DFT results

formula & symmetry & case & theory & remark & result \\
\hline
Sc3In2Al & P4/mmm & neutral Sc-on-In antisite, 24-atom cell & HSE12 & - & DOS near E_F (about ±0.4 eV) 0.516 states/eV per atom \\
Pt6AuCu5 & Immm, No. 71 & neutral Pt(Cu) (site 2 of 3), 36-atom supercell & DFT (r2SCAN) & - & DOS near E_F (about ±0.4 eV) 0.923 states/eV per atom \\
Y2PtSi3 & P6/mmm, No. 191 & Cu(Pt), site fraction 1/4 & HSEsol & - & DOS near E_F (about ±0.4 eV) 0.280 states/eV per atom \\
Ti2Pt9Ge & P4/mmm & neutral Ti-on-Pt antisite (site 2 of 4), 24-atom cell & MVS & - & DOS near E_F (about ±0.4 eV) 0.603 states/eV per atom \\
BaZn2Al & R3m, No. 160 & - & DFT (r2SCAN) & - & DOS near E_F (about ±0.4 eV) 0.615 states/eV per atom \\
HfNb5C3N3 & P3m1, No. 156 & neutral C(N) (site 2 of 3), 48-atom supercell & hybrid DFT (HSE06) & - & DOS near E_F (about ±0.4 eV) 0.254 states/eV per atom \\
Mo6GaSi & Pm-3, No. 200 & W(Mo), site fraction 1/24 & DFT (r2SCAN) & - & DOS near E_F (about ±0.4 eV) 0.445 states/eV per atom \\
La3PdGe3 & Imm2, No. 44 & - & DFT (r2SCAN) & - & DOS near E_F (about ±0.4 eV) 0.676 states/eV per atom \\
Sn3Ge2 & Cm, No. 8 & Si(Ge) (next to 4 Ge and 4 Sn), 25% Si doping & hybrid DFT (HSE06) & - & DOS near E_F (about ±0.4 eV) 0.374 states/eV per atom \\
Mo2Ga2C & P63/mmc & - & SOGGA & - & DOS near E_F (about ±0.4 eV) 0.432 states/eV per atom \\
TaMoSe3Te & Pmm2 & neutral Mo vacancy (next to 4 Se and 2 Te), 24-atom cell & rVV10 & doubtful: the cells may differ in a second way, such as a distortion that only some of them made, so their differences needn't come from the stated change & DOS near E_F (about ±0.4 eV) 0.479 states/eV per atom \\
Ca2Hf3ZrIr4 & C222, No. 21 & - & DFT (r2SCAN) & - & DOS near E_F (about ±0.4 eV) 0.600 states/eV per atom; E_mix (ref. CaHf2Ir2 and CaZr2Ir2, both I4/mmm) 1.091 meV/atom \\
W4Mo2C3 & Cm, No. 8 & - & hybrid DFT (HSE06) & - & DOS near E_F (about ±0.4 eV) 0.466 states/eV per atom \\
ScZrSi & P4/nmm, No. 129 & neutral Vac(Si), 24-atom supercell & DFT-PBEsol & - & DOS near E_F (about ±0.4 eV) 0.904 states/eV per atom \\
BaMg9Al3 & P-1, No. 2 & neutral Vac(Al) (next to 2 Al and 8 Mg), 26-atom supercell & DFT-PBEsol & - & DOS near E_F (about ±0.4 eV) 0.421 states/eV per atom \\
Mg4Rh2AuCu & R-3m, No. 166 & neutral Vac(Au), 32-atom supercell & WC & - & DOS near E_F (about ±0.4 eV) 0.375 states/eV per atom \\